First-principles data

When the (010) W3TaSi8 surface (Cmmm, no. 65) (film 3.9 angstroms in thickness) is calculated with LDA, the workfunction is 4.57 eV. When the (11-20) ZrHf surface (P-6m2, no. 187) (film 9.5 angstroms in thickness) is calculated with PW91, the workfunction is 3.15 eV. We ran rev-vdW-DF2 on the (001) MnP-type PtSi surface (film 5.9 angstroms in thickness) and found that its workfunction is 4.90 eV. In the lab, PtSi (Pnma) shows a work function of 4.97 eV. We ran WC on the (11-20) AlAg surface (R-3m, no. 166) (film 8.8 angstroms in thickness) and found that its workfunction is 4.28 eV. When the (010) GaIn2 surface (Fmmm, no. 69) (film 4.8 angstroms in thickness) is calculated with PW91, the workfunction is 4.00 eV. We ran PBEsol on the (11-20) MnCdSSe surface (R3m, no. 160) (film 5.7 angstroms in thickness) (remark: not the ground state) and found that its workfunction is 4.47 eV. When a neutral missing Te atom (v_{Te}) (site 1 of 6) in a sheet of InSb3Te6 (calculated in a cell of 20 atoms) is calculated with PBE+D3 (remark: doubtful), the workfunction is 4.51 eV. When the (110) surface of PtGa4 (Ccce) (5.0 Å film) is calculated with PBEsol, the workfunction is 4.39 eV. We ran PBE on the (001) VTa2C3 surface (Immm, no. 71) (film 9.1 angstroms in thickness) and found that its workfunction is 3.88 eV. We ran PBE on the (11-20) PtLi surface (P-6m2, no. 187) (film 5.5 angstroms in thickness) (remark: doubtful) and found that its workfunction is 4.11 eV. When a (001) thin film of Mo2WSi6 (thickness ≈ 10 Å, indexed as {100} in the underlying tetragonal cell, Nb substituted for the outermost Mo) is calculated with PBEsol, the workfunction is 4.76 eV. When the (001) FeSb2 surface (Pnnm, no. 58) (film 6.2 angstroms in thickness) is calculated with PBE (remark: doubtful), the workfunction is 3.99 eV. When As on the Te site (As_{Te}) (6-fold site) in a sheet of Sb2Te3 (doped with 3.7% arsenic, biaxially strained in-plane by -2%) is calculated with PBE, the workfunction is 4.90 eV. We ran PBE on a (0001) thin film of NiIr2 (thickness ≈ 13 Å, indexed as {111} in the underlying cubic cell, Ru substituted for the outermost Ir) and found that its workfunction is 5.27 eV. When the (11-20) SnCdTe2 surface (R-3m, no. 166) (film 6.7 angstroms in thickness) is calculated with PBE, the workfunction is 4.58 eV. When the (10-10) surface of hcp La (P63/mmc) (6.3 Å film) is calculated with LDA, the workfunction is 3.23 eV. In the lab, La (α, hexagonal, P63/mmc) shows a work function of 3.5 eV. We ran PBE on the (10-10) anti-CdI2-type Ti2O surface (film 7.7 angstroms in thickness) and found that its workfunction is 3.61 eV. When an isolated sheet of W2NbS3Se3 (Cm, no. 8) (1 layer thick) is calculated with LDA, the workfunction is 5.74 eV. When the (100) AlSc4N5 surface (C2/m, no. 12) (film 18.2 angstroms in thickness) is calculated with PBE, the workfunction is 3.21 eV. When the (110) Heusler SnMgNi2 surface (film 12.9 angstroms in thickness) is calculated with PBE, the workfunction is 4.21 eV. We ran r2SCAN on the (10-10) omega-phase Ti surface (film 9.0 angstroms in thickness) and found that its workfunction is 3.60 eV. Experimentally, Ti (P63/mmc) has a work function of 4.33 eV (approximate). We ran PBE on the (110) TiHfSi4 surface (F222, no. 22) (film 4.2 angstroms in thickness) (remark: doubtful) and found that its workfunction is 3.67 eV. We ran PBE+rVV10L on the (001) cubic CoGe surface (film 7.0 angstroms in thickness) and found that its workfunction is 4.56 eV. We ran PBEsol on the (100) Ru2YP2 surface (I4/mmm, no. 139) (film 4.0 angstroms in thickness) and found that its workfunction is 4.38 eV.